Computed values

Q: What does rev-vdW-DF2//r2SCAN+rVV10 give for the reaction H2S(g) → S(surface) + H2(g) on S-covered Cu(110) at a coverage of 8.4 S atoms/nm², starting from the clean surface (0.72 nm² cell) (remark: r2SCAN+rVV10 missed its lab check; a rebuilt layer, which a real surface needn't reach)?
A: The mean reaction energy (from zero up to this coverage) is -1.27 eV.

Q: What does r2SCAN + Landauer transport give for Mn at the Σ5 (310)[001] symmetric tilt grain boundary of Rh (fcc) (substituting for Rh, 4.38 solute atoms per nm²) (remark: this method missed its lab check on pure metals' clean boundaries; the solute changed the boundary's structure; what a magnetic solute adds depends strongly on the functional; may not be converged)?
A: The specific resistance of one spin channel alone (spin up) is 1.20 fΩ m² and the specific resistance of one spin channel alone (spin down) is 1.05 fΩ m².

Q: What does harmonic transition-state theory on optB88-vdW//rev-vdW-DF2 give for the reaction TaCp(CO)4* + H* → Ta(CO)4* + CpH* on Al-terminated Al3Ta(110) (remark: the same calculation in rev-vdW-DF2 missed its lab check on barriers; the surface itself rearranges; only an estimate, as no saddle converged)?
A: The log10 of the forward rate constant in s⁻¹ (200 °C, per site at unit coverages) is -5.2, the log10 of the forward rate constant in s⁻¹ (300 °C, per site at unit coverages) is -1.9, the log10 of the forward rate constant in s⁻¹ (400 °C, per site at unit coverages) is 0.5 and the log10 of the backward rate constant in s⁻¹ (300 °C, per site at unit coverages) is -9.4.

Q: What does optB88-vdW//rev-vdW-DF2 give for the reaction RuCp(CO)2* → Ru(CO)2* + (Cp)* on Ru(0001) (remark: the same calculation in rev-vdW-DF2 missed its lab check; a much lower path may exist; DFT didn't follow the whole path)?
A: The activation barrier from the adsorbed reactant is 1.09 eV.

Q: What does ωB97M-V//ωB97X-D3(BJ) give for the gas-phase dissociation RuCl(NH2) → RuCl + NH2 (remark: not checked against measurements)?
A: The bond dissociation energy at 0 K is 2.91 eV.

Q: What does r2SCAN give for wurtzite Ga0.75Sc0.25N alloyed with In at 2.08% of the cation sites (stress-free, one quasi-random Ga35Sc12InN48 cell) (remark: not checked against measurements)?
A: The longitudinal sound speed along c at open circuit is 7.30 km/s.

Task: estimate the rev-vdW-DF2 result for C2H4 on Al/Sc-terminated Al3Sc(111).
Answer: shortest bond from adsorbate C to surface Al 2.14 Å, shortest bond from adsorbate C to surface Sc 2.32 Å, shortest bond from adsorbate H to surface Sc 2.24 Å, longest C-H bond length within the adsorbate 1.12 Å and C-C bond length within the adsorbate 1.53 Å

Q: What does PBEsol + Landauer transport give for Zn substituted for Si at the (011) twin boundary in TiSi2 (C54 structure) (3.53 solute atoms per nm², with a the shortest axis and c the longest) (remark: the same calculation in r2SCAN missed its lab check on pure metals' clean boundaries; may not be converged)?
A: The specific resistance added to the clean boundary's is 0.703 fΩ m², the specific resistance is 1.49 fΩ m², the mean electron reflection probability is 47.6 % and the Landauer conductance per area is 0.3201 ×10¹⁵ S/m².

Task: estimate the r2SCAN+rVV10 result for the Cu monomer on Mo(110) with a quarter of the first-layer atoms replaced by Zn (remark: not checked against measurements; the added element's arrangement is assumed).
Answer: hopping diffusion barrier in the easiest direction 0.400 eV and barrier for exchange with a surface atom 0.827 eV

Q: What does binary-encounter-Bethe (BEB) theory on Hartree-Fock orbitals with an ωB97M-V threshold give for gaseous Sb(SiH3)2 (name: bis(silyl)antimony) (remark: not checked against measurements)?
A: The peak total electron-impact ionization cross section is 14.0 Å² and the electron energy at the peak of the ionization cross section is 54 eV.

Task: estimate the HSE06 (relaxed in HSE06) result for oxygen interstitial in a-In2O3 (at a site where it rests at charge 0 as a peroxide ion, with O bonded to In at 2.17 Å, In at 2.46 Å, In at 2.46 Å, and O bonded to In at 2.12 Å, In at 2.22 Å) (remark: a learned potential made the glass; not checked against measurements, and a related check on crystals missed; the RPA puts such levels lower in energy; one site in one model; includes a lasting rearrangement of the glass).
Answer: transition level below conduction band (0/-2) 0.38 eV

Q: What does r2SCAN-D4/SMD//B3LYP-D4 give for Si–O bond cleavage in Si(OH)2F-OSi(OH)3 (SiO2 cluster model) by acetic acid in aqueous solution (3 further explicit waters, etchant at 1 mol/L, associative path) (remark: this method missed its lab check)?
A: The Gibbs energy barrier at 25 °C (largest rise from the reactants or any minimum reached first) is 71.4 kJ/mol and the log10 of the Eyring rate per bond in s⁻¹ (25 °C, 1 mol/L of etchant) is 0.3.